With HSE06, we obtain for Pt_Ni substitutional defect at the interface between NiSi₂(110) and Si(110) (1.59·10¹⁴ at./cm²) (remark: another sort of site lies lower; an idealized interface; the same calculation in r2SCAN failed its lab check) a segregation energy (from the interior of NiSi2) of -0.30 eV and a shift of the electron barrier (doped less clean) of 0.01 eV.

With r2SCAN, we obtain for a LaOs₂/GaN(101̄0) stack an interface energy of 0.51 J/m².

Calculations on SiGe covered by a-Y₀.₇P₀.₃O₁.₈ with r2SCAN (remark: a learned potential made the glass; this method failed its lab check) yield an insulator density of 4.245 g/cm³ and an insulator's optical permittivity of 3.169.

With r2SCAN+rVV10, we obtain for Cu(001) deposited on ZnF₂(110) (remark: this method failed a lab check: a work of adhesion's change between two substrates) a work of separation of 0.78 J/m², a work of adhesion (at most twice the metal's surface energy) of 0.78 J/m² and a contact angle of 128 degrees.

Calculations on a NiP/SiGe(110) stack with r2SCAN yield an interface energy of 1.09 J/m².

With dielectric-dependent PBE0, we obtain for Ge covered by a-Lu₀.₅Zr₀.₅O₁.₅N₀.₁₇ (remark: a learned potential made the glass; this method failed its lab check) a calculated insulator gap of 4.822 eV.

With r2SCAN with hybrid band edges, we obtain for 4H-SiC covered by a-Nb₀.₆Hf₀.₄O₁.₄N₀.₆ (remark: a learned potential made the glass) a hole barrier of 0.929 eV.

Calculations on β-Ba₂TiO₄(101̄) with a zinc-blende ZnTe(110) overlayer with r2SCAN+rVV10 with HSE06 band edges yield a valence offset (film less substrate) of 2.51 eV and a conduction offset (film less substrate) of -1.22 eV.

Calculations on a film of Ir₃Cd on a-Al₂O₃ with r2SCAN with HSE06 band edges (remark: a learned potential made the glass; doubtful) yield a hole barrier of 4.012 eV.

Calculations on monolayer MoSTe stacked on monolayer ZrS₂ with HSE06 with r2SCAN's spin-orbit shift (remark: unreliable, as it has next to no gap) yield a calculated lower sheet's gap of 1.981 eV and a calculated upper sheet's gap of 1.490 eV.

Calculations on Ge covered by a-Tm₂O₃ with r2SCAN (remark: a learned potential made the glass; this method failed its lab check) yield an insulator density of 8.942 g/cm³ and an insulator's optical permittivity of 3.737.

With r2SCAN, we obtain for a Rh₂Ge/ZnO(0001) stack an interface energy of 1.38 J/m².